Computed values

| Formula | Space group | Case | Functional | Remark | Result |
|---|---|---|---|---|---|
| a-InGaZnO (In:Ga:Zn = 1:3:6) | - | O atom (bonded to 1 Ga and 3 Zn; 3.62 Å from the defect) at interstitial H (charge -1; as H on metal; nearest metals Zn at 1.6 Å, Zn at 1.7 Å, Zn at 2.7 Å, Zn at 3.0 Å and Zn at 3.0 Å) | r2SCAN | not checked against measurements; a learned potential made the glass; usually not the lowest form at this charge; without the cell's charged background, about 0.2 eV higher per unit of positive charge; with the core hole its sign may differ | O 1s BE shift (initial state only) vs. mean O BE of the defect-free film 0.18 eV; defect-induced initial-state shift in the O 1s binding energy of the same atom -0.11 eV |
| methylated amorphous SiO₂ with 2.8 Si-CH₃/nm² and 1.4 OH/nm² (model of SiOCH) | - | reaction O-H* + MoCl5 → O-MoCl4* + HCl at a full inhibitor layer of bis(dimethylamino)dimethylsilane (bound by SiMe2(NMe2)2 + H* → SiC4H12N* + C2H7N; 0.7 per nm²), 1.45 nm² cell, gas at 10 Pa | transition-state theory on optB88-vdW//r2SCAN+rVV10 | not checked against measurements; its electronic state is in doubt; one patch of a glass that a learned potential made; the adsorbed precursor is ionized, so this holds only at about one per cell; the slab may have a lower form; with estimated vibrations | Arrhenius activation energy of the reaction from the adsorbed state at 400 °C 2.24 eV; log k (base 10, k in s⁻¹) for the surface reaction from the adsorbed state at 400 °C -4.9 |
| monoclinic hafnium dioxide | P2₁/c, no. 14 | point defect Fe_Hf, net spin 5 μB at charge +1 and 4 μB at charge 0 | DD-r2SCAN | the spin is unsure | configuration coordinate displacement ΔQ for the +1/0 transition 3.43 amu^½ Å; largest atomic displacement between the +1 and 0 charge states 0.22 angstrom |
| a-InGaZnO (In:Ga:Zn = 3:1:2) | - | Zn atom (bonded to 4 O at 1.94 to 2.03 Å), defect-free, quenched sample 3 | LAK on r2SCAN geometries | such values missed their lab check; a learned potential made the glass | electric quadrupole interaction constant C_Q(⁶⁷Zn) 21.3 MHz |